First-principles data

Compound; System; Theory; Remark; Result
the reaction Ru(EtCp)(dmpd)* → Ru(EtCp)* + dmpd* on Ru(0001); dmpd: 2,4-dimethylpentadienyl; RPBE//rev-vdW-DF2; only an estimate, as no saddle converged; ETS relative to the gas-phase reactant 1.51 eV
bare Cu(111) surface; ordered monolayer of the phosphonic acid C18H39O3P (R-PO(OH)2 → RPO3* + H2, R = octadecyl); r²SCAN+rVV10 on rev-vdW-DF2 geometries; "this kind of calculation missed its lab check; at one density or more, includes a rearrangement of the surface"; surface coverage that minimizes the energy per molecule (out of 3.64, 4.55 and 5.21) 4.55 molecules/nm²
hexagonal SiC (4H, P6₃mc) with 1.3×10²¹ Te atoms/cm³ occupying 2.78% of the Si positions; periodic array of neutral dopants, site beside 4 C (quasi-cubic), at the undoped r2SCAN lattice, lowest competing form, moved to the site beside 4 C (hexagonal), site symmetry 3m; r²SCAN; not checked against measurements; "energy relative to the preferred form with site symmetry m 0.09 eV; mean nearest-neighbour distance of tellurium 2.121 angstrom; minimum nearest-neighbor bond length d_min of Te 2.069 angstrom; maximum nearest-neighbour distance of Te 2.276 angstrom; distance of Te from the ideal lattice position 0.36 angstrom"
O-site vacancy in the amorphous phase of InGaZnO4; structure 6, 168 atoms per cell, EF = EC, μ = ½E(O2); DD-PBE0; "a learned potential made the glass; not checked against measurements"; E_f + Em (lowest formation energy, long-range migration barrier), q = +2 4.48 eV
graphite (0001); one impact of a neutral 5 eV Ar atom, incidence angle 60° from the surface normal, impact parameters 1.62 and 0.99 Å to two top-layer C atoms, slab at 0 K; r²SCAN molecular dynamics; "not checked against measurements; one trajectory, not a mean"; number of unhealed bond breaks in the slab 0.00
clean W(100) surface; one impact of a neutral 8 eV He atom, incident along the normal, on a line that passes 0.93 Å from W at the top and 1.44 Å from W 1.5 Å below the top, slab at 0 K, at the moment of the greatest force on the projectile; RPBE on r²SCAN geometries; "not checked against measurements; one trajectory, not a mean"; potential energy change ΔE_pot from the resting slab and far-off projectile 5.20 eV
TiN(111) with θ(O) = 1 at the next N sites and θ(H) = 1/3 on top of the O; reaction O-H* + MoOF4 → O-MoF4(OH)*, in-plane cell area 0.93 nm²; rev-vdW-DF2//r²SCAN+rVV10; "r2SCAN+rVV10 missed its lab check on barriers; crowded by its periodic images; the adsorbed molecule is an ion"; Ea from the adsorbed state 0.43 eV
gas-phase dissociative electron attachment e⁻ + In(EtCp)Me → In(EtCp) + CH3⁻; -; B2GP-PLYP-D3(BJ)//ωB97X-D3(BJ); not checked against measurements; Eth (thermochemical, 0 K) 0.19 eV